Calculated properties

We ran r2SCAN+rVV10 on magnesium-doped monoclinic Hf0.5Zr0.5O2, S.G. P21/c, 3.12% cation-site doping, O-site vacancies 1.56% compensating and 1.56% uncompensated (fully relaxed, single Zr16Hf15MgO62 SQS) and found that its mean Bader charge on Mg atoms is 1.77 e, its mean Bader charge on Hf atoms is 2.70 e, its mean Bader charge on Zr atoms is 2.62 e and its mean Bader charge on O atoms is -1.36 e. When polar orthorhombic Hf0.25Zr0.75O2 (space group 29) with cation-site Mg at 6.25% and compensating O vacancies on 3.12% of the O sublattice (fully relaxed, single Zr23Hf7Mg2O62 SQS) is calculated with r2SCAN+rVV10, the mean Bader charge on Mg atoms is 1.77 e, the mean Bader charge on Zr atoms is 2.68 e, the mean Bader charge on Hf atoms is 2.73 e and the mean Bader charge on O atoms is -1.36 e.